We ran HSE06 on Sr2OPo (P4/nmm) and found that its calculated band gap is 2.64 eV.
We ran r2SCAN+D3(BJ) on barium strontium silicide (BaSrSi4) (F-43m) and found that its calculated band gap is 0.30 eV.
When Lu2In2S (R-3m) (on the lattice of Sc2In2S) is calculated with vdW-DF2, the calculated band gap is 0.00 eV.
We ran PBEsol on intermetallic Sc2Pd3In2 (R-3m) and found that its calculated band gap is 0.00 eV.
We ran OFR2 on TiW2C2 (Immm) and found that its calculated band gap is 0.00 eV.
Measurements on unstrained Au3Cu (ordered L1_2, Pm-3m) find a band gap of 0 eV (metallic, no gap). When L12 Au3Cu (uniaxial strain ∥ [111]: -4.5%) is calculated with WC, the calculated band gap is 0.00 eV.
When rubidium gold telluride (RbAu3Te2) (P-3m1) is calculated with mBEEF (remark: doubtful: it relaxed to a cell whose proportions differ from the given one's by over 8%), the calculated band gap is 2.49 eV.
We ran HSE12 on intermetallic RuIr3 (Pm-3m) and found that its calculated band gap is 0.00 eV.
When PbSi4C (Imm2) (uniaxial strain ∥ [010]: -1.2%) is calculated with PBEsol, the calculated band gap is 0.00 eV.
When chalcopyrite BeSiN2 (I-42d) is calculated with LDA, the calculated band gap is 3.48 eV.
We ran HSE06 on Sr2CAs2ClBr (Cm) (uniaxial strain ∥ [010]: -0.5%) and found that its calculated band gap is 1.84 eV.
We ran optB88-vdW on yttrium molybdenum oxide (Y3MoO6) (R-3) and found that its calculated band gap is 0.00 eV.
Measurements on unstrained BaCu2GeSe4 (trigonal, P31) find a band gap of 1.88 eV (single crystal). When BaCu2GeSe4 (I222) (-0.75% isotropic strain within the (001) plane) is calculated with LDA, the calculated band gap is 0.00 eV.
When SrPbHf2O6 (Imm2) (+2% uniaxial strain along [001]) is calculated with HSE06, the calculated band gap is 4.60 eV.
We ran rVV10 on TlCl2Br (Cm) and found that its calculated band gap is 1.28 eV.
When strontium aluminum oxide (SrAlO3) (Pm-3m) (+3% [110]/[001] shear strain) is calculated with revTPSS, the calculated band gap is 0.00 eV.